[CCSD(T)//ωB97X-D3(BJ)] electron-induced dipolar dissociation (DD) of an isolated Al(NH2) molecule into Al⁺ and [NH2]⁻ (remark: not checked against measurements): thermodynamic energy threshold E_thr at 0 K = 9.61 eV
[CCSD(T)//ωB97X-D3(BJ)] polar dissociation of an isolated SnH2(PH3) molecule to SnH2⁻ and PH3⁺ by electron impact (remark: not checked against measurements): thermodynamic energy threshold E_thr at 0 K = 9.22 eV